1. Sc5Sb [Cmmm, #65], at 0.5 gigapascals: r²SCAN electronic DOS in a window of about ±0.2 eV centered on the Fermi energy 1.509 states/eV per atom
2. MgPt4Zn3 [I4/mmm], -1.2% biaxial strain in the (100) plane: GGA-PBEsol electronic DOS in a window of about ±0.2 eV centered on the Fermi energy 0.219 states/eV per atom, strain energy 3.351 meV/atom, average in-plane stress (tensile positive) -3.089 GPa
3. Ti4O5 [I4/m, #87], [001] axis strained by +3%, remaining dimensions unchanged: HSE12s electronic DOS in a window of about ±0.2 eV centered on the Fermi energy 0.171 states/eV per atom, strain energy 13.21 meV/atom, uniaxial stress (tension positive) 13.87 GPa
4. Ca2IrZnC [P4/mmm, #123], at 20 gigapascals: SCAN electronic DOS in a window of about ±0.2 eV centered on the Fermi energy 0.415 states/eV per atom